Computed values

compound, symmetry, functional, result
La₂MnCrO₆, P2₁/c, r²SCAN+U, out-of-plane (⊥ ab) electron effective mass m* 0.84 m₀; electron effective mass along the a axis 1.5 m₀; electron effective mass along the b axis 1.5 m₀
Rb₂Tl₂RhO₆, C2/m, r²SCAN, μ0M 0.063 T; P(EF) -100 %
HoNiC₂, Amm2, r²SCAN, Ho 5d PDOS at EF (states/eV/Ho atom) 0.39; Ni 3d PDOS at EF (states/eV/Ni atom) 0.28; C 2p PDOS at EF (states/eV/C atom) 0.14
Li₄YSbO₆, C2, r²SCAN, energy above the ground-state hull 45 meV atom⁻¹; energy of cohesion 4.87 eV atom⁻¹; density 4.33 g/cm³; ΔHf (incl. SOC) -2.366 eV atom⁻¹
Ag3PuBr2F6, C2/m, r²SCAN, formation energy from the elements -2.05 eV atom⁻¹
BaGaSn, P3m1, r²SCAN, DOS at EF 0.43 per eV per atom
Nb8Mo, I4/mmm, r²SCAN, width of the photon-energy range with hyperbolic dispersion 0.00 eV; absorptive part ε2 of the interband dielectric function averaged from 800 to 2500 nm 22
Ba₂CuTe₂F₂, P4̄m2, r²SCAN+rVV10, shortest Cu–Te bond length 2.58 Å; shortest Ba–F bond length 2.66 Å
Y₂FeSn₄, Amm2, r²SCAN, formation energy from the elements -0.43 eV atom⁻¹
Y₄AgBiS₈, R3m, r²SCAN+rVV10, average electron effective mass 0.76 m₀
Mg₆PdPt, R3̄m, r²SCAN, G 28.9 GPa; Young's modulus 76.8 GPa; Poisson coefficient 0.33; density 5.26 g/cm³; hydrostatic bulk modulus 74.8 GPa; AU 5.9
SiP2Se6, R3, HSE06, computed E_gap 1.78 eV
La₂Ga₃Al, Fmmm, r²SCAN, R at λ = 450 nm 48 %; R at λ = 550 nm 44 %; R at λ = 633 nm 45 %; R at λ = 650 nm 46 %
Ba2Fe6O11, Pnnm, r²SCAN, paramagnetic Curie temperature θp -1330 K
Sr₂Ag₃AuIn₄, P4̄m2, r²SCAN, real permittivity ε′ at 633 nm -15; imaginary part of the relative permittivity at 633 nm 12
CeSbBr₆, C2/m, r²SCAN+rVV10 shifted to the HSE06 gap, static refractive index n(0) 2.00; optical dielectric constant 3.99; RI at 589 nm 2.05; optical anisotropy Δn in the long-wavelength limit 0.096; birefringence value (Δn) at λ = 589 nm 0.114; Abbe number Vd 24